Calculated properties

NbTaP4 (space group No. 8), +1.2% uniaxial strain along [100]; WC; E_strained − E_unstrained 2.509 meV/atom; stress along the uniaxial loading direction (positive for tension) 4.188 GPa
SnSi4C5 (space group P3m1), +0.75% biaxial strain in the (0001) plane; MACE-MPA-0 (machine-learned potential); E_strained − E_unstrained 1.804 meV/atom; direction-averaged in-plane stress σip (positive for tension) 3.256 GPa
Sn2PbBaO6 (space group No. 123), +1.6% uniaxial strain along [110]; MACE-MPA-0 (machine-learned potential); E_strained − E_unstrained 2.239 meV/atom; stress along the uniaxial loading direction (positive for tension) 3.108 GPa
RuCoNiAl6 (space group P-3m1), +2% biaxial strain in the (0001) plane, other dimensions held; PET-OMat-S (machine-learned potential); E_strained − E_unstrained 9.371 meV/atom; direction-averaged in-plane stress σip (positive for tension) 4.617 GPa